Simulation summary

[rev-vdW-DF2] Al(CH₃)₂ adsorbed on the Al/Rh-terminated RhAl(110) surface: shortest bond from adsorbate Al to surface Rh = 2.41 Å, shortest bond from adsorbate Al to surface Al = 2.95 Å, shortest bond from adsorbate C to surface Rh = 2.30 Å, longest Al-C bond length within the adsorbate = 2.25 Å, C-H bond length within the adsorbate = 1.10 Å